Computed values

1. monoclinic HfWO4 (space group Pc): DFT (PBE) (remark: doubtful: the cell and its end members may not have kept one structure) energy of mixing from HfO2 and WO2 in the P21/c structure 61.36 meV/atom